| crystal | symmetry | functional | result |
|---|---|---|---|
| ordered Hf<sub>0.5</sub>Zr<sub>0.5</sub>Si | Pmc2<sub>1</sub>, orthorhombic | r2SCAN | ε<sub>2</sub>^inter(0.5 eV) 62; ε<sub>2</sub>^inter(0.75 eV) 48; ε<sub>2</sub>^inter(1 eV) 39; ε<sub>2</sub>^inter(1.25 eV) 31; ε<sub>2</sub>^inter(1.5 eV) 27; ε<sub>2</sub>^inter(2 eV) 19 |
| BaMg<sub>4</sub>Au<sub>2</sub> | P4<sub>2</sub>/mnm, tetragonal | r2SCAN | ε<sub>2</sub>^inter(0.5 eV) 87; ε<sub>2</sub>^inter(0.75 eV) 46; ε<sub>2</sub>^inter(1 eV) 45; ε<sub>2</sub>^inter(1.25 eV) 37; ε<sub>2</sub>^inter(1.5 eV) 29; ε<sub>2</sub>^inter(2 eV) 18 |
| CoN | F-43m, cubic | r2SCAN | ε<sub>2</sub>^inter(0.5 eV) 72; ε<sub>2</sub>^inter(0.75 eV) 51; ε<sub>2</sub>^inter(1 eV) 40; ε<sub>2</sub>^inter(1.25 eV) 46; ε<sub>2</sub>^inter(1.5 eV) 46; ε<sub>2</sub>^inter(2 eV) 24 |
| Sr2CaPt9 | R-3m | r2SCAN | ε<sub>2</sub>^inter(3 eV) 10; ε<sub>2</sub>^inter(5 eV) 5.3 |
| ScZrZn | Cmcm, orthorhombic | r2SCAN | ε<sub>2</sub>^inter(0.5 eV) 80; ε<sub>2</sub>^inter(0.75 eV) 77; ε<sub>2</sub>^inter(1 eV) 53; ε<sub>2</sub>^inter(1.25 eV) 34; ε<sub>2</sub>^inter(1.5 eV) 24; ε<sub>2</sub>^inter(2 eV) 16 |
| WPt9Cu2 | P4/mmm | r2SCAN | ε<sub>2</sub>^inter(3 eV) 18; ε<sub>2</sub>^inter(5 eV) 6.1 |
| SrMg<sub>4</sub>Si<sub>2</sub> | P4<sub>2</sub>/mnm, tetragonal | r2SCAN | ε<sub>2</sub>^inter(0.5 eV) 41; ε<sub>2</sub>^inter(0.75 eV) 23; ε<sub>2</sub>^inter(1 eV) 17; ε<sub>2</sub>^inter(1.25 eV) 19; ε<sub>2</sub>^inter(1.5 eV) 22; ε<sub>2</sub>^inter(2 eV) 25 |
| La<sub>8</sub>IrGa<sub>2</sub> | C2/m, monoclinic | r2SCAN | ε<sub>2</sub>^inter(3 eV) 12; ε<sub>2</sub>^inter(5 eV) 5.5 |
| Hf5Sn3 | P63/mcm | r2SCAN | ε<sub>2</sub>^inter(0.5 eV) 46; ε<sub>2</sub>^inter(0.75 eV) 35; ε<sub>2</sub>^inter(1 eV) 22; ε<sub>2</sub>^inter(1.25 eV) 21; ε<sub>2</sub>^inter(1.5 eV) 21; ε<sub>2</sub>^inter(2 eV) 28 |
| Sn<sub>4</sub>SbTeSe<sub>2</sub> | P2/m, monoclinic | r2SCAN+rVV10 | ε<sub>2</sub>^inter(0.5 eV) 27; ε<sub>2</sub>^inter(0.75 eV) 7.5; ε<sub>2</sub>^inter(1 eV) 11; ε<sub>2</sub>^inter(1.25 eV) 35; ε<sub>2</sub>^inter(1.5 eV) 70; ε<sub>2</sub>^inter(2 eV) 38 |
| W<sub>2</sub>GaSi<sub>3</sub> | P4mm, tetragonal | r2SCAN | ε<sub>2</sub>^inter(3 eV) 20; ε<sub>2</sub>^inter(5 eV) 22 |
| Y<sub>2</sub>Au<sub>2</sub>Si<sub>3</sub> | Cmcm, orthorhombic | r2SCAN | ε<sub>2</sub>^inter(0.5 eV) 40; ε<sub>2</sub>^inter(0.75 eV) 31; ε<sub>2</sub>^inter(1 eV) 28; ε<sub>2</sub>^inter(1.25 eV) 26; ε<sub>2</sub>^inter(1.5 eV) 25; ε<sub>2</sub>^inter(2 eV) 23 |
| Mg<sub>5</sub>Au<sub>2</sub>Bi<sub>2</sub> | Cmce, orthorhombic | r2SCAN | ε<sub>2</sub>^inter(3 eV) 9.4; ε<sub>2</sub>^inter(5 eV) 4.1 |
| CaSn<sub>3</sub> | Pm-3m, cubic | r2SCAN | ε<sub>2</sub>^inter(0.5 eV) 203; ε<sub>2</sub>^inter(0.75 eV) 140; ε<sub>2</sub>^inter(1 eV) 87; ε<sub>2</sub>^inter(1.25 eV) 47; ε<sub>2</sub>^inter(1.5 eV) 39; ε<sub>2</sub>^inter(2 eV) 19 |
| Y<sub>5</sub>SbS<sub>4</sub> | Immm, orthorhombic | r2SCAN | ε<sub>2</sub>^inter(0.5 eV) 41; ε<sub>2</sub>^inter(0.75 eV) 15; ε<sub>2</sub>^inter(1 eV) 7.2; ε<sub>2</sub>^inter(1.25 eV) 3.9; ε<sub>2</sub>^inter(1.5 eV) 3.0; ε<sub>2</sub>^inter(2 eV) 2.1 |
| TaNiPd | Cmcm, orthorhombic | r2SCAN | ε<sub>2</sub>^inter(0.5 eV) 59; ε<sub>2</sub>^inter(0.75 eV) 47; ε<sub>2</sub>^inter(1 eV) 35; ε<sub>2</sub>^inter(1.25 eV) 24; ε<sub>2</sub>^inter(1.5 eV) 21; ε<sub>2</sub>^inter(2 eV) 23 |